Simulation summary

the reaction Pt(CH3)3Cp(g) + CH3CH2I(g) + 2 H2(g) → Pt(s) + CpH(g) + C2H4(g) + 3 CH4(g) + HI(g); RPBE//rev-vdW-DF2 (remark: this method missed its lab check, putting depositions too far uphill); electronic energy of reaction: -2.62 eV; Gibbs free energy of reaction at 200 °C and 1 bar partial pressure of each gas: -3.83 eV; Gibbs free energy of reaction at 300 °C and 1 bar partial pressure of each gas: -4.09 eV; Gibbs free energy of reaction at 400 °C and 1 bar partial pressure of each gas: -4.34 eV
gas-phase reaction Ru(cyclo[CHCHCHCHN])(EtCp) + Si(NH2)4 → Ru(cyclo[CHCHCHCHN])(NH2) + Si(NH2)3(cyclo[C(CH2CH3)CHCHCHCH]), second reactant: a molecular model of an amino group; surface modeled: silicon nitride; transition-state theory with Eckart tunneling on PW6B95-D3(BJ)//ωB97X-D3(BJ) (remark: not checked against measurements); log10(k∞/cm³ molecule⁻¹ s⁻¹) at 100 °C: -58.1; log10(k∞/cm³ molecule⁻¹ s⁻¹) at 200 °C: -47.5; log10(k∞/cm³ molecule⁻¹ s⁻¹) at 300 °C: -41.5; log10(k∞/cm³ molecule⁻¹ s⁻¹) at 400 °C: -37.7
aqueous cleavage of the Si-O bond of Si(OSiH3)2(O⁻)-OSiH3 (a cluster model of SiO2 in an alkali) by OH⁻, 3 extra explicit H2O, [etchant] = 1 M, associative pathway; r2SCAN-D4/SMD//B3LYP-D4 (remark: this method missed its lab check; the change with temperature is unreliable; continuum solvation is poor at so high a charge); base-10 logarithm of the per-bond Eyring rate in s⁻¹ at 80 °C and an etchant concentration of 1 mol L⁻¹: 0.6
hexagonal La2O3(0001) dosed from the pristine state to 11.6 adsorbed HCl per nm², surface unit cell of 1.20 nm²; r2SCAN+rVV10 (remark: a rebuilt layer, which a real surface needn't reach; from a provisional projection); ICOHP_avg,before of retained O–La back bonds for surface O that ends up bonded to 1 added H: -3.24 eV; mean ICOHP of the intact O–La back bonds after modification, for surface O bonded to 1 added H: -2.55 eV
the first transition state in the aqueous cleavage of the Si-O bond of Si(OSiH3)F2-OSiH3 (a cluster model of SiO2) by OH⁻, 1 further explicit water, etchant at 1 mol/L, associative path; at this point: Si-O forms and H transfer; ωB97M-V/SMD//B3LYP-D4; Wiberg bond index (WBI) for the Si-O bond to the departing group: 0.77; IAO net charge q(Si) of the central atom: 2.05 e; leaving-oxygen IAO charge: -1.01 e; bond order (Wiberg) of the nascent Si–O bond: 0.09
bare diamond(100), with symmetric dimers (2×1), surface C atom (bonded to 3 C, and to N of the adsorbate; 0.1 Å above the adsorbate-free surface's top heavy atom) beside reacted Hf(NMe2)4 (split into C8H23HfN4 (on C) and H (on C)), coverage 0.99 per nm²; HSE06 ΔSCF on r2SCAN+rVV10 geometries (remark: its lab check passed, but had no case like this; other products may be lower); C 1s core-level binding energy (CLBE, from the surface's pre-adsorption vacuum level, aligned to one measured peak): 291.23 eV; C 1s chemical shift referenced to the substrate's own C 1s line: 0.23 eV
reaction Ti(N(CH3)2)4* → Ti(CH3NCH2)(N(CH3)2)3* + H* on Si-terminated C54-TiSi2(111) precovered with 13.2 H per nm², 1.82 nm² surface supercell; rev-vdW-DF2 (remark: this method missed its lab check on clean surfaces' barriers; the layer has a lower arrangement that the search missed; the surface itself rearranges; counts from the reactant's rearranged layer; the search may have missed a lower arrangement of the layer; may include a further rebuilding of the surface; any barrier to entering the layer is left out); transition-state level on the energy profile, with the gas-phase reactant as zero: -0.44 eV
NH2/H-terminated AlN(10-10) (one NH2 on each surface Al, one H on each surface N), band of the Al-N stretch of NH2 bonded to Al (mixed with the motion of the slab's own bonds; the lower in wavenumber of 2 such; 5 modes per cell) at the reacting site before the step N-H* + HfCl4 → N-HfCl3* + HCl, 0.9 nm² supercell; r2SCAN+rVV10; lower end of the band's harmonic frequency range: 706 cm^-1; harmonic frequency ω of the band's highest-frequency mode: 723 cm^-1
amorphous Al2O3/monolayer WSe2 stack, Al atom (bonded to 4 O at 1.68 to 1.84 Å; 1.7 Å from the defect's centre; 2.4 Å into the amorphous Al2O3 from the interface) at an O dangling bond (backed by two Al) (charge -1; 1.5 Å into the amorphous Al2O3 from the interface) in a stack; r2SCAN ΔSCF on HSE06+D3(BJ) geometries (remark: atoms' shifts narrowly missed their lab check; one small model of the interface; the frozen core made Al's shifts 12% off in test molecules); change in the same atom's Al 2p binding energy on introducing the defect: -1.41 eV
GaP (gallium phosphide), interstitial C (C_i), q = +1, 1 unpaired spin, defect density 1e20 cm⁻³, RTA at 300 K without phonon-carrier scattering; HSE06 (partly with r2SCAN force constants) + T-matrix and Boltzmann transport (remark: the same calculation in r2SCAN missed its lab check on dopants that give free carriers; the defect's scattering is probably a little low; leaves out scattering by the defect's spin or reorientation; from a small supercell, whose images affect the defect strongly); frequency below which phonons carry 50% of the heat: 1.4 THz; phonon mean free path at 50% cumulative thermal conductivity: 580 nm
Al0.67Sc0.33N in the flat-layer P6_3/mmc-type hexagonal structure (planarity imposed), with Ca on 2.08% and Si on 2.08% of cation sites, cell and ions relaxed to zero stress, single Al30Sc16SiCaN48 SQS cell; r2SCAN (remark: not checked against measurements); relative energy with respect to the wurtzite phase: 93.4 meV per formula unit
amorphous Si3N4 at surface coverages of 4.3 nm⁻² for NH2 and 4.3 nm⁻² for NH, band of the rock of CH3 bonded to N (the 3rd highest in wavenumber of 4 such; 3 modes per cell) at the reacting site after the step N-H* + Hf(NMe2)4 → N-Hf(NMe2)3* + HNMe2, 1.2 nm² supercell; rev-vdW-DF2 (remark: not checked against measurements; one small patch, and a learned potential made the glass; the product may have lower forms); IR band intensity per simulation cell (electric field along the surface normal): 1.6 km/mol